Calculated properties

Compound	Space group	Case	Method	Result
Ta2ScYO8	P2, No. 3	-	MACE-MPA-0 (machine-learned potential)	shear modulus (VRH average) 53.11 GPa; isotropic Young's modulus in the Voigt–Reuss–Hill (VRH) scheme 141.9 GPa; maximum phonon frequency at Γ (simulation cell) 791.0 cm⁻¹; alloy formation enthalpy from the P2/c parent compounds YTaO4 and ScTaO4 14.49 meV/atom; VRH Poisson's ratio 0.336; polycrystalline P-wave velocity 5.608 km/s
InAlAsBi	Pm, No. 6	neutral interstitial As (As_i), relative to the pure elements, supercell of 32 atoms	MACE-MPA-0 (machine-learned potential)	E_f 0.84 eV